Calculated properties

Q: What does GGA-PBEsol give for Mg2SiGeN4 in Pc (remark: doubtful: it includes the strain energy of another functional's geometry)?
A: The mixing energy relative to MgGeN2 and MgSiN2 in the Pna21 structure is 2.672 meV/atom.